Calculated properties

zinc-blende BN, magnesium incorporated on the boron sublattice complexed with magnesium incorporated on the boron sublattice, charge 0, spin 1, about C2v symmetry, nucleus: Mg with 4 N at 1.81 to 1.86 Å, part of the defect, 1.86 Å from the atom with the most spin, mean of 2 alike / hybrid DFT (HSE06) (remark: probably depends on the cell's size; the isotropic part lacks core polarization) / isotropic HFCC of magnesium-25: 5.35 MHz / anisotropic ²⁵Mg hyperfine coupling constant b (A∥ = a + 2b): -0.70 MHz
MgO (Fm-3m), Cd on Mg's site, charge +1, spin 1/2, about D2h symmetry, nucleus: Mg with 6 O at 2.06 to 2.15 Å, 2.15 Å from the atom with the most spin, mean of 4 alike / hybrid DFT (HSE06) (remark: the isotropic part lacks core polarization) / isotropic HFCC of magnesium-25: 1.13 MHz / anisotropic ²⁵Mg hyperfine coupling constant b (A∥ = a + 2b): 0.07 MHz